With r2SCAN, we obtain for RbTlBeF$_4$ in P2$_1$/m an electron DOS mass m$_{de}$ of 1.4 m0, an effective DOS N$_c$ (T = 300 K) of 4.2e+19 per cm³, a ΔE to next CB of 0.81 eV, a hole mass of 3.9 m0, a density of states effective mass of holes of 9.8 m0 and a N$_v$ at 300 K of 7.7e+20 per cm³.
Calculations on V3O7 in Pmmn with r2SCAN+U+rVV10 yield an electron DOS mass m$_{de}$ of 11 m0, an effective DOS N$_c$ (T = 300 K) of 9e+20 per cm³, an energy distance to the next-lowest conduction band with the same spin orientation of 0.00 eV, an exchange splitting between the conduction band minima of the two spin channels of 0.02 eV, a hole mass of 8.9 m0 and a density of states effective mass of holes of 14 m0.